First-principles data

According to r2SCAN, cubic InAgLi₂ (F-43m) has a ⟨v_F²⟩^(1/2) of 1.11 ×10⁶ m/s, a logarithmic average phonon frequency ω_log of 12 meV, a λ-weighted rms phonon frequency √⟨ω²⟩ of 21 meV, an Eliashberg function moment 2∫ω α²F(ω) dω of 170 meV², a λ-weighted median phonon energy of 12 meV and a phonon cutoff energy of 44 meV. At the r2SCAN level, cubic KH (Fm-3m) shows a K-projected mean phonon frequency of 102 cm⁻¹ and a H-projected mean phonon frequency of 602 cm⁻¹. According to r2SCAN+U, monoclinic NiZn₂F₆ (C2/m) (remark: has imaginary modes; without LO-TO splitting) has a highest-frequency Γ mode without LO–TO splitting of 629 cm⁻¹. According to r2SCAN, L21 SnNi₂Mg has a relative increase in electrical resistivity with temperature at 300 K of 0.35 % per K, a volume resistivity at 77 K of 1.6 μΩ-cm, a ρ_wire (8 nm, 300 K, best of three axes) of 21 μΩ-cm, a current-weighted carrier mean free path ℓ (300 K) of 13 nm, a τ_Drude (300 K) of 13 fs and a Wiedemann–Franz estimate of κe at T = 300 K of 86 W/m-K.